{"formula": "MgHf2Ti", "sg": "P4/mmm", "xc": "PBEsol", "remark": "without LO-TO splitting", "highest optical phonon frequency at Γ [cm^-1]": 244}
{"formula": "BaCdIn3", "sg": "I-4m2, #119", "xc": "LDA", "density of states within about 0.2 eV of the Fermi energy [states/eV per atom]": 0.350}
{"formula": "SrCaCdS3", "sg": "C2/c, #15", "xc": "rev-vdW-DF2", "remark": "doubtful: it includes the strain energy of another functional's geometry", "enthalpy of formation [eV per atom]": -1.72}
{"formula": "rutile VO2", "lab value": "VO2 (low-temperature phase, P21/c): highest zone-centre phonon 710 cm⁻¹ (infrared-active, E perpendicular to a_m, infrared spectroscopy)", "xc": "PBEsol", "remark": "without LO-TO splitting", "highest optical phonon frequency at Γ [cm^-1]": 696}
{"formula": "Ti2MoAu", "sg": "P4/mmm, #123", "xc": "PET-MAD-S 1.6 (machine-learned potential)", "bulk modulus B [GPa]": 151}
{"formula": "FrCs2ScF6", "sg": "I4/m, #87", "xc": "PBEsol", "direction-averaged optical dielectric constant": 2.416, "static refractive index n(0) averaged over directions": 1.554, "optical birefringence (extraordinary minus ordinary)": 0.017}
{"formula": "Ag2HgSnS4", "sg": "I-42m", "xc": "PET-OMAD-S+D3(BJ) (machine-learned potential)", "average volume per atom [Å³ per atom]": 23.1}
{"formula": "HfZr2RuN4", "sg": "I4/mmm", "xc": "HSE06", "calculated band-gap energy [eV]": 0.00}